Simulation summary

r²SCAN+rVV10 gives Bi6CdTe4 [P-3m1] a formation energy of -0.19 eV per atom.